Computed values

RPBE//rev-vdW-DF2 gives the reaction CH3* + O* → CH2* + OH* on Mo(110) (remark: not checked against measurements) a ΔE of reaction with adsorbates at infinite separation of 0.91 eV.

HSE06-D3(BJ)//r2SCAN+rVV10 gives the reaction BH3(g) → BH2* + H* (dissociative adsorption) at the two atoms of one dimer (bare Ge and bare Ge) on clean Ge(001)-(2×1) under +1.5% biaxial strain (slab model with a 2.64 nm² lateral cell) (remark: not checked against measurements; other bonds change too) an energy of reaction, from isolated reactants to product of -1.51 eV.

optB88-vdW//rev-vdW-DF2 gives CHCHCHC* → CHCHC* + CH* on Ru(101̄1) (remark: not checked against measurements) a ΔE of reaction with adsorbates at infinite separation of -0.41 eV.

rev-vdW-DF2 predicts that the elementary step WBr₅* + * → WBr₄* + Br* on W(110) (remark: this method puts whole depositions too far uphill) has a ΔE of reaction with adsorbates at infinite separation of -1.13 eV.

r2SCAN+rVV10//rev-vdW-DF2 predicts that the reaction Rh(hfac)* → Rh(CF3C(O)CC(CF3)O)* + H* on Rh(211) (hfac: hexafluoroacetylacetonate) (remark: this method puts whole depositions too far uphill; the slab's lower magnetic state isn't used) has a ΔE of reaction with adsorbates at infinite separation of 0.08 eV.

r2SCAN+rVV10 gives the reaction N-H* + WOCl4 → N-WCl4(OH)* on a-Si₃N₄ slab terminated by NH₂ (4.3 nm⁻²) and NH (4.3 nm⁻²) (1.16 nm² of surface per supercell) (remark: not checked against measurements; its edge-sharing tetrahedra may be unusually reactive; one patch of a glass that a learned potential made; other bonds change too; the slab has a lower form) an energy change from isolated reactants to adsorbed products, surface annealed of -1.55 eV.

optB88-vdW//rev-vdW-DF2 gives the elementary step H₂O* + * → OH* + H* on Ir(111) (remark: not checked against measurements) a ΔE of reaction with adsorbates at infinite separation of 0.23 eV.

HSE06-D3(BJ)//r2SCAN+rVV10 gives the ligand transfer F* + Hacac → acac* + HF, which hands acac to a top Al atom (originally bonded to 3 O and 3 F) on fluorinated α-Al2O3(0001), with 15.3 F per nm² (1.37 nm² cell) (remark: not checked against measurements; a surface atom is also pulled from its site) an energy change from the separated reactants to the products as adsorbed, desorption not included of 1.66 eV.

rev-vdW-DF2//r2SCAN+rVV10 predicts that the reaction Ru(dmbd)(CO)3 → Ru(dmbd)(CO)2* + CO* (Ru(dmbd)(CO)3 = tricarbonyl(2,3-dimethylbutadiene)ruthenium) at a full inhibitor layer of ethanol (bound by EtOH → C2H5O* + ½ H2; 6.7 per nm²) on bare (100) face of TiN (1.78 nm² of surface per supercell) (remark: not checked against measurements) has an adsorbed-product state energy with respect to the isolated reactants of 1.07 eV.

rev-vdW-DF2 gives surface decomposition of SiBrN(CH₃)₂* to SiN(CH₃)₂* + Br* on the Si termination of tetragonal-phase WSi₂(112) (remark: not checked against measurements) a ΔE of reaction with adsorbates at infinite separation of -0.16 eV.

HSE06-D3(BJ)//r2SCAN+rVV10 gives the reaction O-Hf(MeCp)2(OMe)* + H → O-Hf(MeCp)2* + MeOH (ligand's removal by a hydrogen atom; following O-H* + Hf(MeCp)2Me(OMe) → O-Hf(MeCp)2(OMe)* + CH4; the grafted Hf is bonded to one O of the surface) on OH-terminated α-cristobalite SiO₂(101), 4.9 single SiOH/nm² (slab model with a 1.63 nm² lateral cell) (remark: not checked against measurements) an energy of the separated products relative to the separated reactants of -0.10 eV.

optB88-vdW//rev-vdW-DF2 gives the reaction Hf(N(CH3)2)* → Hf(CH3NCH2)* + H* on Hf/N-terminated HfN(100) (remark: this method puts whole depositions too far uphill; the program warned about an electronic state) a ΔE of reaction with adsorbates at infinite separation of -0.21 eV.